First-principles data

At the PET-OMAD-S (machine-learned potential) level, Y2C electride (space group R-3m) shows a lowest ω_opt(Γ) (< 0 if imaginary) of 128.6 1/cm.

According to LDA, tetragonal CuHg2InSe4 (space group I-4) has a stiffness matrix element C44 of 27.83 GPa, a ν_VRH of 0.360, a polycrystalline longitudinal elastic wave velocity vl of 3.489 km s⁻¹, an isotropic aggregate VS of 1.630 km s⁻¹ and a θD from elastic constants of 184.9 K.

At the PBEsol+DMFT level, CoB (space group Cmcm) (+3.38% shear strain between [010] and [100]) shows a maximum dynamically screened moment of a d shell in the paramagnetic state of 0.095 μB, a max. instantaneous d moment of 1.410 μB and a QP mass enhancement of 1.317.

At the r²SCAN level, monoclinic KLu2NbO6 (space group C2/m) shows a static εr of 16.9.